Simulation summary

amorphous In-Ga-Zn oxide (In:Ga:Zn = 1:3:2), O atom (bonded to 1 Ga and 3 Zn; 3.02 Å from the defect) at an O vacancy (charge +2; the missing O was bonded to 1 In, 1 Ga and 2 Zn; nearest metals In at 2.4 Å, Zn at 2.5 Å, Zn at 2.8 Å, Ga at 3.0 Å and Ga at 3.3 Å) / LAK on r2SCAN geometries (remark: such values missed their lab check; a learned potential made the glass) / NQCC C_Q for ¹⁷O 2.10 MHz
dried amorphous SiO2 slab with a free OH coverage of 1.4 per nm² and strained Si exposed at the surface, band of the antisymmetric Hf-Cl stretch of Cl bonded to Hf (2 modes per cell) at the reacting site after the step O-H* + HfCl4 → O-HfCl3* + HCl, 1.5 nm² cell / r2SCAN+rVV10 (remark: one small patch, and a learned potential made the glass; the product may have lower forms) / average length of the stretching bonds 2.313 Å / Cartesian harmonic force constant k coupling the two atoms along their bond 16.0 eV/Å²